First-principles data

PET-OMAD-S (machine-learned potential) gives Cd2Sn2Se3Te [Pmmm] (biaxially strained by +2.25% in the (001) plane) an energy relative to the unstrained cell of 7.116 meV/atom and a mean in-plane stress, positive in tension of 1.980 GPa.
PBEsol gives Pb3Sn3S5Se [Cm] (-1.5% biaxial strain in the (001) plane) an energy relative to the unstrained cell of 3.641 meV/atom and a mean in-plane stress, positive in tension of -1.555 GPa.
PBEsol gives HfZrSi2O8 [I-4m2] (-3% biaxial strain in the (001) plane) (remark: doubtful) an energy relative to the unstrained cell of 27.08 meV/atom.
PET-OMAD-S (machine-learned potential) gives willemite-II trisilicon tetranitride (biaxially strained by -1% in the (001) plane) an energy relative to the unstrained cell of 2.008 meV/atom and a mean in-plane stress, positive in tension of -3.359 GPa.
MACE-MPA-0 (machine-learned potential) predicts that VZrSiGe [Pmm2] (biaxially strained by +2.4% in the (001) plane) (remark: doubtful: it relaxed to a cell whose proportions differ from the given one's by over 8%) has an energy relative to the unstrained cell of 10.65 meV/atom and a mean in-plane stress, positive in tension of 4.196 GPa.
PET-OMat-S (machine-learned potential) gives BaGa2As2 [P21/c] (+2.4% biaxial strain in the (001) plane) an energy relative to the unstrained cell of 5.013 meV/atom and a mean in-plane stress, positive in tension of 1.165 GPa.
MACE-MPA-0+D3(BJ) (machine-learned potential) predicts that GeSi6C7 [I-4m2] (biaxially strained by -3% in the (100) plane) has an energy relative to the unstrained cell of 32.27 meV/atom and a mean in-plane stress, positive in tension of -17.05 GPa.
MACE-MPA-0 (machine-learned potential) predicts that α-SnBaP2O8 (uniaxial ε_[010] = -4.5%, ε⊥ = 0) has an energy relative to the unstrained cell of 17.81 meV/atom and a uniaxial stress, positive in tension of -8.840 GPa.
SevenNet-l3i5 (machine-learned potential) predicts that NbTaLi2O6 [R-3] (biaxially strained by -1% in the (0001) plane) has an energy relative to the unstrained cell of 1.569 meV/atom and a mean in-plane stress, positive in tension of -2.292 GPa.
r²SCAN predicts that ThTi2O6 [C2/c] (+1% uniaxial strain along [010], other dimensions held) has an energy relative to the unstrained cell of 1.021 meV/atom and a uniaxial stress, positive in tension of 2.665 GPa.
PET-OMat-S (machine-learned potential) predicts that TlFe3Te3 [P63/m] (+1% [0001] uniaxial strain) has an energy relative to the unstrained cell of 0.329 meV/atom and a uniaxial stress, positive in tension of 0.449 GPa.
SevenNet-l3i5 (machine-learned potential) gives WZ indium monophosphide (+0.8% [1-100] uniaxial strain) an energy relative to the unstrained cell of 0.489 meV/atom and a uniaxial stress, positive in tension of 0.741 GPa.